When KCrVO6 [P-1] is calculated with r²SCAN+rVV10, the volume per atom is 13.6 Å^3/atom.
When RaThBr6 [C2/m] is calculated with DFT-HSE06, the theoretical band gap Eg is 4.26 eV.
We ran r²SCAN+U on FeF2 [Fm-3m] and found that its mass density is 4.79 g cm⁻³ and its formation energy with respect to competing phases is 74 meV atom⁻¹. Measurements on FeF2 (rutile, P42/mnm) find a density of 4.28 g/cm³.
When tetragonal PbVO3 is calculated with DFT-r2SCAN, the max. atomic moment is 0.69 μB, the volume magnetization μ0M is 0.00 T and the energetic preference for ferromagnetism over the lowest-lying alternative ordering is -19 meV per magnetic atom.